monoclinic Eu₂Mo₃O₁₂ / r2SCAN / shear modulus 31 GPa / Young's modulus 80 GPa
InGa7As8 in F-43m, (110) surface / r2SCAN (remark: on the GaAs side of (110), next to As and Ga) / energy of H2's fragments side by side in r2SCAN 0.34 eV
C4 Hf1 Ta3 in R-3m / r2SCAN / shear modulus 227 GPa / Young's modulus 550 GPa
Ag2MgIn2S5 in C2221 / HSE06 / calculated least direct gap 1.91 eV
Ge1 In1 Te3 in P-31m / r2SCAN+rVV10 / density 5.90 g/cm³ / energy above competing phases -24 meV/atom / cohesive energy 3.09 eV/atom
Ca1 K2 O6 Se2(01-18) in R-3m / r2SCAN+rVV10 / surface energy 0.4 J/m2
Co1 Fe1 V2 Zr2 in Amm2 / r2SCAN / energy of formation -0.1 eV/atom
Hf1 O5 W1 in C2/c / HSE06 / energy of formation -2.7 eV/atom